First-principles data

crystal & symmetry & system & functional & PM-state E_gap (DMFT) [eV] & long-time μ_loc (DMFT) [μ_B] & instantaneous on-site magnetic moment m_inst (DMFT) [μ_B] \\
\hline
CrNiSi4Y2 & Pmmn, #59 & double counting: fixed, bands: r2scan, kelvin: 600 & r2SCAN+DMFT at 600 K with a fixed double counting, paramagnetic & 0.0 & 1.57 & 2.49 \\